Computed values

(101) surface of α-cristobalite SiO2 with 4.9 Q³ silanols/nm², band of the O-H stretch of hydrogen-bonded OH bonded to Si (one mode per cell) at the reacting site before the step O-Ru(C5H5)* + H2O + H2O → O-Ru(OH)* + CpH + H2O (earlier: RuCp2 binds at O-H and loses Cp as CpH), computational cell 1.6 nm² in area / rev-vdW-DF2 (remark: not checked against measurements) / infrared intensity (per cell, field normal to the surface): 23 km/mol
β-Si3N4(0001) surface terminated with 6.0 NH2 and 6.0 NH per nm², band of the rock of NH2 bonded to Si (3 modes per cell) at the reacting site before the step N-H* + RuCp2 → N-Ru(C5H5)* + CpH, computational cell 1.5 nm² in area / PBEsol (remark: not checked against measurements) / infrared intensity (per cell, field normal to the surface): 1.7 km/mol
H-saturated Si(100)-2×1 (two H per dimer, one on each Si), band of the antisymmetric deformation of CH3 bonded to N (the higher in wavenumber of 2 such; one mode per cell) at the reacting site after the step Si-H* + Hf(NEtMe)4 → Si-NEtMe* + HfH(NEtMe)3, computational cell 1.2 nm² in area / r2SCAN+rVV10 (remark: not checked against measurements; the product may have lower forms) / infrared intensity (per cell, field normal to the surface): 0.0 km/mol